triclinic Ga₈As₅SeSb₂ [P1], near configuration; PBEsol; theoretical gap between filled and empty levels 0.000 eV
tetragonal Ba₂Ag₃In₄Ga [P-4m2], neutral V_Ag center (4-fold site), 30-atom host supercell, chemical potentials taken from the elemental phases; N12 (remark: doubtful: it includes the strain energy of another functional's geometry); formation energy 0.52 eV
cubic Ba₂FeBiO₆ [Fm-3m], (110) surface, 8.7 Å thick film; r2SCAN (remark: not the ground state); ionization potential 5.09 eV
δ-Al₃Ni₂; HSE12; density of states within about 0.4 eV of the Fermi level 0.198 states/eV per atom
monoclinic Ga₆NAs₄Sb [Cm], neutral Hᵢ center, 36-atom simulation cell; LDA; density of states within about 0.4 eV of the Fermi level 0.095 states/eV per atom
tetragonal CaIr₂Ge₂ [I4/mmm]; rev-vdW-DF2; density of states within about 0.4 eV of the Fermi level 0.298 states/eV per atom
orthorhombic Ru₃CoRh₂Al₆ [Cmmm], neutral V_Ru center (site 1 of 2), 36-atom host supercell, chemical potentials taken from the elemental phases; MACE-MPA-0 (machine-learned potential); formation energy 1.65 eV
monoclinic CsRb₂Au₃Sb₂ [C2/m]; r2SCAN; onset of strong absorption (10 per μm) 1.972 eV; reflectance at 589 nm 40.54 %; refractive index at 589 nm 4.294; extinction coefficient at 589 nm 0.927; refractive index at 193 nm 1.250; extinction coefficient at 193 nm 1.297
CuAu-type CuInS₂, Cd_In center, 1 out of 8; HSE06 (remark: doubtful: it includes the strain energy of another functional's geometry); substitution energy 1.03 eV
tetragonal VGe₂ [I4/mmm], (100) surface, 8.1 Å thick film; r2SCAN (remark: doubtful); density of states within about 0.2 eV of the Fermi level 0.590 states/eV per atom; spin polarisation near the Fermi level -10.13 %; largest spin moment on one atom 2.322 μB
Zr2TiSn [P4/mmm], neutral Ti vacancy, 32-atom cell, from the pure elements; PBEsol; formation energy 1.47 eV
trigonal Ga₅Al₃TeSe₇ [P3m1], Br_Se center (site 3 of 7), 1 out of 21; r²SCAN+D3(BJ) (remark: doubtful: the moment doesn't fit the electron count, so bands are partly filled on this k-mesh); net spin moment of the cell 0.625 μB; largest spin moment on one atom 0.033 μB
laurionite-type BaHOCl, (010) surface, 7.1 Å thick film; PBEsol; surface energy 0.29 J/m²
monoclinic La₂NiAgZn [P2₁/m], (001) surface, 13.8 Å thick film; WC (remark: doubtful: it includes the strain energy of another functional's geometry); surface energy 0.99 J/m²
orthorhombic SrN₆ [Fddd], (010) surface, 8.6 Å thick film; PET-OMat-S (machine-learned potential); surface energy 0.29 J/m²
monoclinic CaPtAl₄ [P2₁/m], Pb_Al center (4-fold site), 1 out of 16; PBEsol; density of states within about 0.4 eV of the Fermi level 0.310 states/eV per atom
SrAl4O7 [C2/c], Se substituting for Al (site 1 of 2), 1 in 8; BEEF-vdW (remark: doubtful: it includes the strain energy of another functional's geometry); substitution energy 8.94 eV
PdAgZnIn [F-43m], Al substituting for Zn, 1 in 8; PBEsol (remark: doubtful); substitution energy -0.27 eV
trigonal BaRhTeO₆ [P312], (11-20) surface, 7.8 Å thick film; HISS; largest spin moment on one atom 0.734 μB
Sn4SeSTe2 [Pm]; optB88-vdW; volume 31.4 Å³ per atom
TlCuMnSe2 [I-4m2], Bi substituting for Mn, 1 in 5; r2SCAN (remark: not the ground state); substitution energy 2.46 eV
trigonal ScMn₃Ni₈ [P3m1], Cu_Ni center (site 1 of 4), 1 out of 24; optPBE-vdW (remark: doubtful: it includes the strain energy of another functional's geometry); substitution energy 0.31 eV
orthorhombic La₂Ir₅Ni₅ [Pmmm], Ag_Ir center (next to 4 Ir and 4 Ni), 10% Ag doping; r2SCAN; lattice constant a 4.042 Å; lattice constant b 5.253 Å; lattice constant c 9.015 Å; mean distance from the doped site to its 8 nearest neighbours 2.644 Å; change in volume per atom 0.923 %
Sc₄Ga₂O, (100)-cut slab, ~8 Å thick, indexed on the ordered crystal's axes; HSE06; work function 3.03 eV